Calculated properties

When K2Hg(SeO3)2 (space group R-3m) is calculated with r²SCAN shifted to the HSE06 gap, the refractive index perpendicular to the c axis at 589 nm is 1.91 and the c-axis refractive index at 589 nm is 1.77.

We ran r²SCAN+U shifted to the HSE06 gap on V5W3O20 (space group P1) and found that its refractive index at 55° from [001] at a wavelength of 589 nm is 2.26, its refractive index at 589 nm in a direction 28° from the a axis is 2.37 and its refractive index at 35° from [001] at a wavelength of 589 nm is 2.61.

We ran r²SCAN+U shifted to the HSE06 gap on CrIn2O8Sb (space group Cmmm, No. 65) and found that its RI at 589 nm (along a) is 3.54, its RI at 589 nm (along b) is 2.50 and its c-axis refractive index at 589 nm is 3.08.

Measurements on NaAl(CO3)(OH)2 (Imma) find a refractive index of 1.53 (dawsonite). When NaAl(CO3)(OH)2 (space group Imma) is calculated with r²SCAN shifted to the HSE06 gap, the RI at 589 nm (along a) is 1.56, the RI at 589 nm (along b) is 1.48 and the c-axis refractive index at 589 nm is 1.60.

In the lab, BiFO (zavaritskite, P4/nmm) shows a refractive index of 2.213 (at 589 nm, in the basal plane) and a refractive index of 2.213 (at 589 nm). We ran r²SCAN shifted to the HSE06 gap on BiFO (space group R-3m, No. 166) and found that its refractive index perpendicular to the c axis at 589 nm is 2.17 and its c-axis refractive index at 589 nm is 2.12.

We ran r²SCAN shifted to the HSE06 gap+SOC on Bi3O2Se3 (space group I4/mmm, No. 139) and found that its refractive index perpendicular to the c axis at 589 nm is 3.58 and its c-axis refractive index at 589 nm is 3.71.

When NiRe2O8·4H2O (space group P-1, No. 2) is calculated with r²SCAN+U+rVV10 shifted to the HSE06 gap, the refractive index at 589 nm in a direction 31° from the b axis is 1.82, the refractive index at 589 nm in a direction 55° from the a axis is 1.86 and the refractive index at 39° from [001] at a wavelength of 589 nm is 1.87.

We ran r²SCAN shifted to the HSE06 gap on Ca3USc2P6 (space group C2/m) and found that its RI at 589 nm (along b) is 4.15, its n (λ = 589 nm, E nearly ⊥ ab) is 4.20 and its refractive index at 589 nm in a direction 9° from the a axis is 4.61.